Task: estimate the hybrid DFT (HSE06) result for a defect pair of As substituting for Si and Mg substituting for Si in 4H-silicon carbide [No. 186] (4H polytype, charge +1, spin 1, on the hexagonal site of Si and the quasi-cubic site of Si, about Cs symmetry, nucleus: Si with 4 C at 1.85 to 1.88 Å, 1.85 Å from the atom with the most spin, mean of 2 alike) (remark: the isotropic part lacks core polarization).
Answer: principal ²⁹Si hyperfine value (smallest in size) 13.6 MHz, principal ²⁹Si hyperfine value (middle in size) 14.5 MHz and principal ²⁹Si hyperfine value (largest in size) 15.1 MHz

Q: What does hybrid DFT (HSE06) give for a defect pair of substitutional Ge and substitutional S in c-silicon (charge +1, spin 1/2, about C3v symmetry, nucleus: Si with 1 S at 2.34 Å and 3 Si at 2.34 to 2.37 Å, 4.19 Å from the atom with the most spin, mean of 3 alike) (remark: the isotropic part lacks core polarization)?
A: The principal ²⁹Si hyperfine value (smallest in size) is 1.64 MHz, the principal ²⁹Si hyperfine value (middle in size) is 1.76 MHz and the principal ²⁹Si hyperfine value (largest in size) is -9.65 MHz.